GFN1-xTB (tight binding) run on TiN, (001) biaxial strain, ε = -3% finished: energy relative to the unstrained structure = 20.54 meV per atom, ⟨σ∥⟩ (tension positive) = -13.09 GPa
PET-OMAD-S (machine-learned potential) run on triclinic InAlGa2Y2N6 [P1], uniaxial strain ∥ [001]: +1.5%, transverse dimensions constant finished: energy relative to the unstrained structure = 2.092 meV per atom, tension-positive uniaxial stress = 3.260 GPa
PET-OMat-S+D3(BJ) (machine-learned potential) run on trigonal Zn2SeTe [P3m1], uniaxial strain ∥ [0001]: -3.6%, transverse dimensions constant finished: energy relative to the unstrained structure = 11.57 meV per atom, tension-positive uniaxial stress = -4.115 GPa
PET-MAD-S 1.6 (machine-learned potential) run on HfZr5N6 [P-6m2], +2.4% biaxial strain in the (10-10) plane finished: energy relative to the unstrained structure = 23.00 meV per atom, ⟨σ∥⟩ (tension positive) = 12.32 GPa